Calculated properties

rhombohedral BiAlO3; mBJ; calculated difference between the lowest direct gap and the fundamental band gap in mBJ 0.02 eV
AgPaSe3 in Cmcm; mBJ; calculated difference between the lowest direct gap and the fundamental band gap in mBJ 0.08 eV
KSbSeS in Cc; mBJ; calculated difference between the lowest direct gap and the fundamental band gap in mBJ 0.00 eV
CsLaRhH5 in P4/nmm; mBJ; calculated difference between the lowest direct gap and the fundamental band gap in mBJ 0.00 eV
CuIn5Po8 in P-42m; mBJ; calculated difference between the lowest direct gap and the fundamental band gap in mBJ 0.00 eV
Sr2GaTaO6 in I4/m; mBJ; calculated difference between the lowest direct gap and the fundamental band gap in mBJ 0.00 eV
Ag3PO4 in P-43n; mBJ; calculated difference between the lowest direct gap and the fundamental band gap in mBJ 0.12 eV
AgIn5Po8 in P-42m; mBJ; calculated difference between the lowest direct gap and the fundamental band gap in mBJ 0.07 eV